{"formula": "InGaS3", "sg": "R3c", "case": "(11-20) surface, 9.5 Å film", "xc": "r2SCAN meta-GGA", "conduction band minimum below the vacuum level [eV]": 5.28}
{"formula": "Ga1 Ir1 Li2 (110) surface", "sg": "F-43m", "case": "4.2-Å-thick slab", "xc": "DFT (PBEsol)", "work function Φ [eV]": 3.47}
{"formula": "BaTaS3", "sg": "P63/mmc", "xc": "DFT (PBEsol)", "remark": "doubtful", "DOS within ~0.4 eV of EF [states/eV per atom]": 0.259}
{"formula": "Sc1 Zn3", "sg": "P63/mmc", "xc": "SCAN", "DOS within ~0.4 eV of EF [states/eV per atom]": 0.435}
{"formula": "Pt1 Se3 Te1 Zr1", "sg": "Cm", "case": "sheet, 2-layer stack", "xc": "PBE+D3(BJ)", "nearest-neighbor distance averaged over all atoms [Å]": 2.586, "distance between the outermost atomic planes [Å]": 9.770, "average layer spacing d_avg [Å]": 6.221}
{"formula": "Ag1 Cl2 Cu1", "sg": "P3m1", "xc": "HSEsol", "calculated bandgap [eV]": 1.94}
{"formula": "CdCl2 (cadmium dichloride)", "sg": "R-3m", "xc": "r²SCAN+D4", "electron effective mass [m_0]": 0.38}
{"formula": "Lu1 O7 Sc1 Si2", "sg": "C2", "xc": "HSE03", "calculated bandgap [eV]": 6.46}